DFT results

subsurface O interstitial at the Si-terminated IrSi(011) surface, axes b < a < c, the most weakly bound atom of an adsorbed layer of 5.1 O atoms/nm² (4 per cell), with the others left on the surface, most stable site 2.15 to 4.3 Å deep
functional: rev-vdW-DF2
remark: the layer reconstructs the surface, and other reconstructions may be lower; a whole plane shifted sideways, so it may depend on the slab's size; metastable, as a structure with another adatom moved lies lower
O local vibrational mode (LVM) frequency, lowest of three, host frozen: 306 1/cm
middle of the three vibrational frequencies of O (host atoms fixed): 432 1/cm
frequency ν of the stiffest of the three localized O modes with the host held fixed: 632 1/cm

reduced-density amorphous InGaZnO4 (ρ = 4.75 g cm⁻³), In atom (bonded to 4 O; 3.88 Å from the defect) at interstitial H (charge -1; as a hydroxyl; nearest metals Zn at 2.6 Å, In at 2.8 Å, In at 2.8 Å, Zn at 2.9 Å and Zn at 3.1 Å)
functional: r2SCAN
remark: not checked against measurements; a learned potential made the glass; it may ionize in a larger cell; metals trap two of the electrons, and in HSE06 such forms are almost never as stable as charge +1; without the cell's charged background, about 0.2 eV higher per unit of positive charge; with the core hole its sign may differ
initial-state In 1s core-level binding energy shift relative to the In average in the defect-free film: 0.19 eV
initial-state contribution to the In 1s binding energy shift, referenced to the same atom with no defect present: -0.03 eV

second transition state in the aqueous oxidation of the Ge-Sn bond of GeF3-SnH3 (a cluster model of GeSn) by H2O2, 3 further explicit waters, etchant at 1 mol/L, multistep oxidation; at this point: Ge-O forms and Sn-O breaks
functional: B3LYP-D4/C-PCM
internuclear distance of the scissile Ge–Sn bond to the leaving group: 2.666 Å
absolute value of the imaginary frequency: 50 1/cm
d(Ge–O) of the forming bond: 2.675 Å
∠(incoming group···central atom–leaving group): 76 degrees

a-InGaZnO (In:Ga:Zn = 1:1:2), Zn atom (bonded to 5 O; to 4 O without the defect; 1.87 Å from the defect) at an O vacancy (charge +2; the missing O was bonded to 2 Ga and 1 Zn; nearest metals Zn at 1.9 Å, Ga at 2.2 Å, Zn at 2.5 Å, Zn at 2.6 Å and Ga at 2.9 Å)
functional: HSE06 on r2SCAN geometries
remark: such values missed their lab check; a learned potential made the glass; includes a lasting rearrangement of the glass
⁶⁷Zn quadrupole coupling constant (C_Q): 16.8 MHz

layer of atomic O on the Al/Ir-terminated IrAl(110) surface, 9.8 O atoms/nm²
functional: BEEF-vdW on rescaled rev-vdW-DF2 geometries
remark: the same calculation in rev-vdW-DF2 missed its lab check on pure metals
mean adsorption energy per O atom (O taken from gaseous H2O minus H2, negative if exothermic): -0.37 eV

Co(0001) (clean surface), ordered monolayer of the phosphonic acid C12H27O3P (R-PO(OH)2 → RPO3H* + ½ H2, R = dodecyl)
functional: BEEF-vdW on rev-vdW-DF2 geometries
remark: this kind of calculation missed its lab check
molecular areal density of lowest energy per molecule (candidates 3.17, 3.81 and 4.76): 3.17 molecules/nm²

a-Si3N4 with 4.3 NH2/nm² and 4.3 NH/nm², reaction N-H* + Hf(NMe2)4 → N-Hf(NMe2)3* + HNMe2 (Hf(NMe2)4 = tetrakis(dimethylamido)hafnium) at a full inhibitor layer of trichloro(propyl)silane (bound by Si(nPr)Cl3 + H* → SiC3H7Cl2* + HCl; 2.6 per nm²), less one molecule per cell,, 1.16 nm² cell, gas at 10 Pa
functional: transition-state theory on r2SCAN+rVV10
remark: not checked against measurements; its edge-sharing tetrahedra may be unusually reactive; one patch of a glass that a learned potential made; the slab has a lower form; with estimated vibrations
log10 of the site-normalized net reaction rate in s⁻¹ at 150 °C, with competing channels neglected: -14.0
log10 of the site-normalized net reaction rate in s⁻¹ at 250 °C, with competing channels neglected: -12.6
log10 of the site-normalized net reaction rate in s⁻¹ at 350 °C, with competing channels neglected: -11.7

H-terminated Si(111) with one H per top-layer Si atom, etch step (*Si)3SiF + H2O(g) → (*Si)2SiF(OH) + *SiH (H2O breaking the Si-Si back bond), 1.15 nm² cell
functional: transition-state theory on ωB97M-V//r2SCAN+rVV10
remark: r2SCAN+rVV10 missed its lab check on barriers
log10 r (r in s⁻¹ per free site) from the gas phase at 1 Torr, 25 °C: -23.3
log10 r (r in s⁻¹ per free site) from the gas phase at 1 Torr, 250 °C: -12.3
log10 r (r in s⁻¹ per free site) from the gas phase at 1 Torr, 600 °C: -6.4
log10 k (k in s⁻¹) at 25 °C, starting from the adsorbed state: -17.2
log10 k (k in s⁻¹) at 250 °C, starting from the adsorbed state: -5.3

the aqueous cleavage of the Si-N bond of Si(CH2SiH3)(OH)2-NHSiH3 (a cluster model of SiCN) by acid hydrolysis with H3O⁺, 3 further explicit waters, etchant at 1 mol/L, associative path
functional: LC-ωPBE-D3(BJ)/SMD//B3LYP-D4
remark: this method missed its lab check
reactant-complex free energy at 25 °C, referenced to the free reactants: 24.3 kJ/mol
relative Gibbs energy of TS1 (Si-O formation, 25 °C, separated reactants taken as zero): 43.1 kJ/mol
ΔG of the adduct intermediate with respect to the separate reactants at 25 °C: 31.1 kJ/mol
free energy of the second transition state (Si–N bond breaking and hydrogen transfer) with respect to the isolated reactants at 25 °C: 45.5 kJ/mol
relative Gibbs energy of the post-reaction complex (25 °C, separated reactants as zero): -23.4 kJ/mol

appearance of H⁺ from gaseous SnH3F under electron impact (co-products: SnH2F + 2 e⁻)
functional: ωB97M-V//ωB97X-D3(BJ)
remark: not checked against measurements
0 K thermochemical threshold energy: 16.62 eV

oxygen interstitial (O_i) in a-In-Ga-Zn-O with In:Ga:Zn = 3:1:2, at a site where it rests at charge 0 as a peroxide ion, with O bonded to Ga at 1.89 Å, In at 2.25 Å, and O bonded to In at 2.29 Å, In at 2.31 Å, Fermi level at the conduction band minimum, against ½O2
functional: HISS
remark: a learned potential made the glass; not checked against measurements, and a related check on crystals missed; a single hole may be bound too weakly; one site in one model; a lower form of another sort isn't counted
E_form, charge state -1: 0.36 eV

amorphous In-Ga-Zn oxide (In:Ga:Zn = 5:1:3), O atom (neighbours Zn at 2.11 Å (which has 4 O), In at 2.12 Å (5 O), Zn at 2.20 Å (5 O), In at 2.32 Å (5 O); 2.54 Å from the defect) at an O vacancy (charge +2; the missing O was bonded to 3 In; nearest metals In at 2.3 Å, In at 2.6 Å, In at 2.6 Å, Zn at 2.9 Å and In at 2.9 Å)
functional: r2SCAN ΔSCF
remark: not checked against measurements; a learned potential made the glass; without the cell's charged background, about 0.2 eV higher per unit of positive charge
XPS chemical shift ΔEb of the O 1s level relative to its mean in the defect-free film: 0.02 eV

hexagonal TiB2 (titanium diboride) in P6/mmm, diffusion of interstitial H, no tunneling, in the fastest direction, within the (001) plane
functional: RPBE + harmonic transition-state theory on rescaled r2SCAN geometries and vibrations
remark: not checked against measurements
base-10 logarithm of the diffusivity D (m²/s) at 100 °C: -13.9
base-10 logarithm of the diffusivity D (m²/s) at 400 °C: -10.8
base-10 logarithm of the diffusivity D (m²/s) at 800 °C: -9.3
apparent activation energy of the diffusion coefficient at 400 °C: 0.52 eV
log₁₀[D₀/(m² s⁻¹)] at 400 °C: -6.9

S_Si at the (114)[1-10] symmetric tilt grain boundary in C11b WSi2, one solute atom per 0.82 nm²
functional: PBEsol
remark: not checked against measurements
solute segregation energy to the energetically preferred site from a substitutional site in bulk WSi2 (negative if bound): -1.31 eV

polar orthorhombic (Pca21) ZrO2 with Ca on 3.12% of the cation sites and compensating vacancies on 1.56% of the O sites, (111) film at -2% biaxial strain, one quasi-random Zr31CaO63 cell, uniform polarization reversal with the polar and spacer layers swapping roles
functional: r2SCAN+rVV10
remark: this method missed its lab check; real films switch at far lower fields
Ec (intrinsic, max. path slope, forward): 8.3 MV/cm
intrinsic coercive field for backward switching, from the steepest slope of the energy path: 5.1 MV/cm

the reaction TaBr4* → TaBr3* + Br* on Si-terminated TaSi2(10-12)
functional: optB88-vdW//rev-vdW-DF2
remark: this method puts whole depositions too far uphill; the surface itself rearranges
energy change of the surface reaction, each species adsorbed on its own: -0.59 eV

gaseous Ni(OMe), name: methoxonickel
functional: ωB97M-V//ωB97X-D3(BJ)
spin multiplicity of the ground state: 2

monoclinic ZrO2 in P21/c, interstitial Zr, charge +1, spin 1/2, about C1 symmetry, nucleus: Zr with 7 O at 2.13 to 2.29 Å and 1 Zr at 2.76 Å, 2.76 Å from the atom with the most spin
functional: DD-PBE0 on HSE06 geometries
remark: hardly checked against measurements for such a metal; the orbital term is left out, and may be large; the isotropic part lacks core polarization
Zr-91 spin-dipolar hyperfine constant A_dip (A∥ = A_iso + 2A_dip): -14.0 MHz

the reaction Al(CH3)2* + RhF6* → Al(CH3)2F* + RhF5* on Al/Rh-terminated RhAl(110)
functional: harmonic transition-state theory on optB88-vdW//rev-vdW-DF2
remark: the same calculation in rev-vdW-DF2 missed its lab check on barriers; only an estimate, as no saddle converged
log10 kb (s⁻¹ per site, unit coverages) at 300 °C: -24.9

single adsorbed Cu atom on Cu(100) surface-alloyed with Ru to 25% of the top layer
functional: transition-state theory on r2SCAN+rVV10 with PBEsol's prefactor
remark: not checked against measurements; the slab's magnetism may be an artefact; the added element's arrangement is assumed; the prefactor is assumed, and may be tenfold off
per-path rate constant for adatom exchange with a surface atom at 25 °C: 0.078 s⁻¹
per-path rate constant for adatom exchange with a surface atom at 100 °C: 43 s⁻¹
per-path rate constant for adatom exchange with a surface atom at 250 °C: 58000 s⁻¹
per-path rate constant for adatom exchange with a surface atom at 400 °C: 3.1e+06 s⁻¹

hydroxylated bixbyite Y2O3(111), with 3.1 bridging OH per nm², after replacing 1.0 OH per nm² by Cl, 1.94 nm² cell
functional: r2SCAN+rVV10
q_Y from Bader analysis before modification, averaged over surface Y that will bond to 1 added Cl: 2.23 e
mean Bader charge of surface Y bonded to 1 added Cl, after modification: 2.21 e
avg. Y-O back bond length, surface before modification, intact bonds, surface Y with 1 added Cl: 2.276 Å
mean d(Y–O) of intact back bonds, post-modification, surface Y with 1 added Cl: 2.266 Å

gas-phase reaction TaHCl4 → TaCl3 + HCl
functional: r2SCAN-D4//PBE0-D3(BJ)
remark: not checked against measurements; the saddle lies below the separated products; the program warned about an electronic state
single-step enthalpy barrier at 298 K: 242.8 kJ/mol

electron ionization of gaseous MoF5(NCO) with neutral loss of MoF5 to leave NCO⁺ and 2 free electrons
functional: PBE0-D3(BJ)//ωB97X-D3(BJ)
remark: not checked against measurements
0 K thermochemical threshold energy: 14.18 eV

4H-silicon carbide, Co incorporated on the Si sublattice (Co(Si)), on the hexagonal site of Si, net spin 3 μB at charge 0 and 4 μB at charge -1, in a metastable form at charge 0
functional: r2SCAN
remark: the spin is unsure
total mass-weighted distortion ΔQ (0/-1): 0.72 amu^½ Å
largest shift in atomic position between the relaxed 0 and -1 charge states: 0.06 Å